Computed values

Task: estimate the r²SCAN result for Cd substituting for Hg in HgCrF6 [R-3] (1 in 4).
Answer: total magnetization of the cell 8 Bohr magnetons

Task: estimate the MS-B86bl result for the Ba-Mg-Au-Zn compound BaMgAu2Zn2 [C2/m, monoclinic].
Answer: density of states within about 0.4 eV of the Fermi energy 0.440 states/eV per atom

Q: What does r²SCAN give for a neutral vacancy on the Si sublattice (site 3 of 6) in Si5C [P-4m2, tetragonal] (48-atom cell)?
A: The mean outward displacement of first-shell atoms from the defect site is -0.330 Å and the maximum host-atom displacement Δr_max is 0.362 Å.

Task: estimate the revTPSS result for Ni2ScAsO6 [R3, rhombohedral].
Answer: largest atomic spin magnetic moment 1.514 Bohr magnetons

Task: estimate the r²SCAN result for a substitutional As impurity at the vanadium site in α-vanadium(V) oxide (1 in 8) (remark: doubtful).
Answer: cell length c 4.343 Å and volumetric strain based on volume per atom -1.285 %

Task: estimate the HSE result for the (110) surface of Ta2WMo3N4 [P4mm] (8.5 Å film).
Answer: calculated Eg 0.00 eV

Task: estimate the GGA-PBEsol result for cubic Laves phase Rh2Ca.
Answer: density of states within about 0.4 eV of the Fermi energy 1.109 states/eV per atom

Task: estimate the WC result for neutral Pd on the Bi site (5-fold site) in Sr2Pd4GeBi3 [P-4m2, tetragonal] (30-atom cell).
Answer: density of states within about 0.4 eV of the Fermi energy 0.541 states/eV per atom